Calculations on ZnKSb (space group P-6m2, #187) with HSEsol yield a ΔH<sub>f</sub> of -0.5 eV/atom.